First-principles data

Within LDA (VWN), CrMo2Ir6Zn3 in Cmmm, no. 65 (remark: doubtful: it includes the strain energy of another functional's geometry) is found to have a ΔH_mix relative to MoIr2Zn (P4/mmm) and CrIr2Zn (P4/mmm) of 9.459 meV/atom.